Computed values

BiIn<sub>5</sub>Mg<sub>6</sub> in #65; DFT (r2SCAN); In 5s PDOS at E<sub>F</sub> (states/eV/In atom): 0.10; In 5p PDOS at E<sub>F</sub> (states/eV/In atom): 0.47; Bi 6s PDOS at E<sub>F</sub> (states/eV/Bi atom): 0.045; Bi 6p PDOS at E<sub>F</sub> (states/eV/Bi atom): 0.38
Cr<sub>2</sub>BiCaO<sub>6</sub> in #31; r2SCAN+U; incompressibility: 189 GPa
VSrBaF<sub>6</sub> in #163; r2SCAN+U; V<sub>zz</sub>(Ba): -0.75 ×10²¹ V/m²; Ba quadrupolar asymmetry parameter η<sub>Q</sub>: 0.00; Ba NQCC (absolute value): 4.26 MHz; Ba NQR frequency ν<sub>NQR</sub> (highest line): 2.13 MHz; V<sub>zz</sub>(Sr): 6.65 ×10²¹ V/m²; Sr quadrupolar asymmetry parameter η<sub>Q</sub>: 0.00
V<sub>4</sub>FeNiO<sub>12</sub> in #5; r2SCAN+U; modulus of rigidity (G): 29.5 GPa; modulus of elasticity: 77.2 GPa; ν: 0.31; density ρ: 3.52 g/cc; bulk modulus B: 66.0 GPa; universal anisotropy index A^U: 0.24
Ta<sub>4</sub>ScB<sub>6</sub> in #65; DFT (r2SCAN); Sc 3d PDOS at E<sub>F</sub> (states/eV/Sc atom): 0.24; Ta 5d PDOS at E<sub>F</sub> (states/eV/Ta atom): 0.32; B 2p PDOS at E<sub>F</sub> (states/eV/B atom): 0.045
Ru<sub>2</sub>BiYO<sub>7</sub> in #74; DFT (r2SCAN); magnetization M: 0.00 μ_B/atom
Zn<sub>3</sub>Au<sub>5</sub> in #65; DFT (r2SCAN); average volume per atom: 16.2 A^3/atom
Pt<sub>6</sub>Mn<sub>2</sub>B in #225; DFT (r2SCAN); average atomic basin volume of manganese from Bader analysis: 10.5 Å3; average atomic basin volume of platinum from Bader analysis: 17.6 Å3; average atomic basin volume of boron from Bader analysis: 4.7 Å3
AlNbHf<sub>10</sub>Sb<sub>4</sub> in #97; DFT (r2SCAN); average volume per atom: 21.2 A^3/atom
KLiN<sub>2</sub>H<sub>4</sub> in #62; r2SCAN+rVV10 shifted to the HSE06 gap; n(0): 1.64; ion-clamped dielectric constant: 2.68; refractive index at a wavelength of 589 nm: 1.66; long-wavelength refractive-index anisotropy: 0.018; optical birefringence at 589 nm: 0.021; Abbe number (ν<sub>d</sub>): 40
NaClF<sub>6</sub> in #12; r2SCAN+rVV10; m<sub>e</sub>* at 19° from the ab-plane normal: 1.4 m_e; electron effective mass along the b axis: 2.3 m_e; electron effective mass m<sub>e</sub>* at 19° from a: 41 m_e
PuIn<sub>2</sub>CsBr<sub>6</sub> in #1; r2SCAN+rVV10 shifted to the HSE06 gap; n(0): 1.92; ion-clamped dielectric constant: 3.68; refractive index at a wavelength of 589 nm: 1.98; long-wavelength refractive-index anisotropy: 0.062; optical birefringence at 589 nm: 0.071; Abbe number (ν<sub>d</sub>): 20